Simulation summary

orthorhombic ZnSnN₂ (space group Pna2₁, #33)
functional: Boltzmann equation in r2SCAN
share of the lattice thermal conductivity that is tunnelling between modes at 300 K by the Boltzmann equation in r2SCAN: 0.49 %
ratio of the best direction's lattice thermal conductivity to the worst's at 300 K by the Boltzmann equation in r2SCAN: 1.06
lattice thermal conductivity in its worst direction at 300 K by the Boltzmann equation in r2SCAN: 44.19 W/(m K)
mean width of the phonons, as a share of their frequency, at 300 K by the Boltzmann equation in r2SCAN: 0.41 %
mean lattice thermal conductivity at 300 K by the Boltzmann equation in r2SCAN: 45.38 W/(m K)